Simulation summary

Al3Sc (scandium trialuminide) (space group Pm-3m), substitutional Sc solute on the Al site at a coherent (111) twin boundary, a mirror twin, relative to its site in the bulk; r2SCAN (VASP) (remark: not checked against measurements); site energy ΔE with a coordination shell of 8 Al and 4 Sc, 0.0 Å from the central plane of the planar defect 0.048 eV; site energy ΔE with a coordination shell of 8 Al and 4 Sc, 2.3 Å from the central plane of the planar defect -0.069 eV; site energy ΔE with a coordination shell of 8 Al and 4 Sc, 4.7 Å from the central plane of the planar defect 0.010 eV
hydroxylated α-Al2O3(0001) surface with 15.3 bridging OH groups per nm², band of the O-H stretch of hydrogen-bonded OH bonded to two Al (one mode per cell) at the reacting site after the step O-H* + O-Hf(OH)3* → (O)2Hf(OH)2* + H2O (earlier: HfCl4 binds at O-H and loses Cl as HCl, then H2O replaces the grafted group's Cl with OH, releasing HCl (three times)), 1.4 nm² cell; rev-vdW-DF2 (remark: such values missed their lab check in r2SCAN+rVV10; the product may have lower forms); harmonic vibrational frequency 3359 cm^-1
the reaction H2* → 2 H* on Al/Ir-terminated IrAl(110) precovered with 8.8 CH3 per nm², 1.02 nm² cell; RPBE//rev-vdW-DF2 (remark: the barrier may be too low, as DFT didn't follow the whole path; the clean surface's value is doubtful; it binds differently on the clean surface); transition-state destabilisation relative to the clean surface, both energies referenced to the gas (positive = less stable) 1.49 eV
palladium at the coincidence-lattice interface between the (001) faces of Cu and TiN, most stable site, one solute atom per 0.83 nm², matched at 13:9 surface cells, rotated by 33.7°, TiN strained by 1.5% and 1.5%; r²SCAN (remark: an idealized interface, with no sites tried inside the TiN); minimum Pd-Cu distance from the solute 2.54 Å; Pd solute charge from Bader analysis -0.32 e; V_Voronoi of the Pd solute 13.8 Å³
amorphous multicomponent oxide with In, Ga and Zn cations in a mole ratio of 2:3:1, O atom (neighbours Ga at 1.89 Å (which has 4 O), Ga at 1.97 Å (4 O), In at 2.20 Å (5 O); 1.97 Å from the defect) at an O vacancy (charge +2; the missing O was bonded to 1 In and 2 Ga; nearest metals Ga at 2.0 Å, In at 2.0 Å, Ga at 3.0 Å, Ga at 3.1 Å and Ga at 3.5 Å), 1 eV broadening, energy scale calibrated to ZnO's measured peak; r2SCAN with half a core hole (remark: not checked against measurements; a learned potential made the glass); O K-edge absorption cross section at the 1st of 4 peaks 1.14 Mb; peak absorption cross section at the oxygen K edge (2nd peak out of 4) 0.90 Mb; σ_peak (O K-edge XAS, peak 3 of 4) 0.70 Mb; cross section at the 4th of 4 maxima in the O K-edge XANES 0.55 Mb
amorphous In-Ga-Zn oxide (In:Ga:Zn = 3:2:1), O atom (bonded to 1 In, 1 Ga and 1 Zn; 2.54 Å from the defect) at interstitial H (charge -1; as H on metal; nearest metals Zn at 1.8 Å, In at 1.8 Å, In at 2.7 Å, Zn at 3.3 Å and Zn at 3.3 Å); HSE06 on r2SCAN geometries (remark: such values missed their lab check; a learned potential made the glass; usually not the lowest form at this charge); ¹⁷O quadrupole coupling constant (C_Q) 5.47 MHz
splitting of adsorbed WF6 into adsorbed WF5 and one F adatom on the Si-terminated (112) face of tetragonal WSi2 precovered with fluorine at an areal density of 14.5 atoms/nm², 1.24 nm² cell; harmonic transition-state theory on rev-vdW-DF2 (remark: this method missed its lab check on clean surfaces' barriers; the barrier may be too high, as the path starts above the reactants' lowest state; the surface itself rearranges; counts from the reactant's rearranged layer; the top may be too high, as its layer is in a higher form than the reactant's; may include a further rebuilding of the surface; no saddle, and the path may rise further; may be too fast, as any rise to the separated fragments isn't counted); common logarithm of the reaction probability per surface collision from the gas phase at 300 °C, layer blocking not included -10.8
the reaction Si2Cl6* → SiCl2SiCl3* + Cl* on Si-terminated C54-TiSi2(111) precovered with 8.8 Cl per nm², 1.36 nm² cell; optB88-vdW//rev-vdW-DF2 (remark: the same calculation in rev-vdW-DF2 missed its lab check on clean surfaces' barriers; the surface itself rearranges; the layer rearranges into a lower form than its reference; the layer has a lower arrangement that the search missed; counts from the reactant's rearranged layer; the search may have missed a lower arrangement of the layer; may include a further rebuilding of the surface); forward activation barrier from the adsorbed reactant 1.93 eV